* tantalum replacing one aluminum atom in the outermost layer of the (110) surface of NiAl terminated by aluminum and nickel: RPBE on rescaled rev-vdW-DF2 geometries (remark: the same calculation in rev-vdW-DF2 missed its lab check on pure metals) E_sub (Ta replacing Al, solid Ta and Al as references) 1.39 eV, segregation energy relative to the equivalent site 4.2 Å below the surface (negative if this site is favored) 0.11 eV
* substitutional O at a site 3.6 Å below the Cu(100) surface, O moves off-site on relaxation: rev-vdW-DF2 (remark: this method missed its lab check on pure metals) ΔE for host + H2O(g) → host with O replacing one Cu + H2(g) + Cu(s) 2.61 eV, segregation energy relative to the equivalent site 5.4 Å below the surface (negative if this site is favored) 0.06 eV
* one fluorine atom incorporated on the silicon sublattice in the outermost plane of the silicon-terminated (111) face of CoSi2: r2SCAN+rVV10 on rescaled rev-vdW-DF2 geometries (remark: the same calculation in rev-vdW-DF2 missed its lab check on pure metals; the thin clean slab is slightly more stable with its upper planes slid) reaction energy for substituting F for Si, consuming HF(g) and yielding ½ H2(g) and Si(s) 1.34 eV, segregation energy relative to the equivalent site 6.1 Å below the surface (negative if this site is favored) -1.78 eV
* Ni-terminated δ-Ni2Si(100) with S substituted for one first-layer Ni atom, unit cell with b < a < c, S leaves the site during geometry optimization: BEEF-vdW on rescaled rev-vdW-DF2 geometries (remark: the same calculation in rev-vdW-DF2 missed its lab check on pure metals; the clean slab may be magnetic; run without spin, though it may be magnetic; metastable, as the impurity lies lower away from the site) energy of substituting sulfur from gaseous H2S less H2 for nickel, with the removed atom going to ferromagnetic solid nickel -0.68 eV